Simulation summary

monoclinic HfO$_2$, Li incorporated on the Hf sublattice, charge -3, no free-carrier scattering, 1e20 defects/cm³, averaged over directions by PBEsol (partly with r2SCAN force constants) + T-matrix and Boltzmann transport (remark: the same calculation in r2SCAN missed its lab check on dopants that give free carriers; the defect's scattering is probably a little low; the host's anharmonic force constants fit less well than usual; rough, as an atom is too loosely held to be harmonic) => reduction in lattice thermal conductivity at room temperature 30 %, 300 K thermal resistivity rise due to defects 32 m K/kW
MgO, Zn incorporated on the Mg sublattice, neutral, 1e20 defects/cm³ by r2SCAN + T-matrix and Boltzmann transport (remark: this method missed its lab check) => reduction in lattice thermal conductivity at room temperature 15 %, 300 K thermal resistivity rise due to defects 3.3 m K/kW
GaN, As incorporated on the N sublattice, charge +1, 1 unpaired electron, no free-carrier scattering, 1e20 defects/cm³, averaged over directions by r2SCAN + T-matrix and Boltzmann transport (remark: this method missed its lab check on dopants that give free carriers; the defect's scattering is probably a little low; leaves out scattering by the defect's spin or reorientation; rough, as its electronic state depends on the k-points; sensitive to a small gap between the defect's levels) => reduction in lattice thermal conductivity at room temperature 63 %, 300 K thermal resistivity rise due to defects 7.1 m K/kW
cubic BN, nitrogen vacancies, charge +1, no free-carrier scattering, 1e20 defects/cm³ by HSE06 (partly with r2SCAN force constants) + T-matrix and Boltzmann transport (remark: the same calculation in r2SCAN missed its lab check on dopants that give free carriers; the defect's scattering is probably a little low; from a small supercell, whose images affect the defect strongly; a lower structure may have been missed; this charge state may not be the stable one) => reduction in lattice thermal conductivity at room temperature 52 %, 300 K thermal resistivity rise due to defects 1.2 m K/kW
monoclinic ZrO$_2$, zirconium vacancies, charge -4, no free-carrier scattering, 1e20 defects/cm³, averaged over directions by HSE06 (partly with r2SCAN force constants) + T-matrix and Boltzmann transport (remark: the same calculation in r2SCAN missed its lab check on dopants that give free carriers; the defect's scattering is probably a little low; the change in the bonds probably reaches beyond the atoms calculated; the host's anharmonic force constants fit less well than usual; a lower structure may have been missed; this charge state may not be the stable one) => reduction in lattice thermal conductivity at room temperature 36 %, 300 K thermal resistivity rise due to defects 51 m K/kW
cubic diamond (C), substitutional Ni, charge -1, 3 unpaired electrons, no free-carrier scattering, 1e20 defects/cm³ by HSE06 (partly with r2SCAN force constants) + T-matrix and Boltzmann transport (remark: the same calculation in r2SCAN missed its lab check on dopants that give free carriers; leaves out scattering by the defect's spin or reorientation; from a small supercell, whose images affect the defect strongly) => reduction in lattice thermal conductivity at room temperature 74 %, 300 K thermal resistivity rise due to defects 1.1 m K/kW
wurtzite AlN in P63mc, Sr on Al's site, charge -1, no free-carrier scattering, 1e20 defects/cm³, averaged over directions by PBEsol (partly with r2SCAN force constants) + T-matrix and Boltzmann transport (remark: the same calculation in r2SCAN missed its lab check on dopants that give free carriers; the defect's scattering is probably a little low) => reduction in lattice thermal conductivity at room temperature 66 %, 300 K thermal resistivity rise due to defects 6.2 m K/kW
alpha-Al2O3 in R-3c, Re on Al's site, charge +1, 3 unpaired electrons, no free-carrier scattering, 1e20 defects/cm³, averaged over directions by r2SCAN + T-matrix and Boltzmann transport (remark: this method missed its lab check on dopants that give free carriers; the defect's scattering is probably a little low; leaves out scattering by the defect's spin or reorientation; may not be converged in the phonon mesh) => reduction in lattice thermal conductivity at room temperature 35 %, 300 K thermal resistivity rise due to defects 13 m K/kW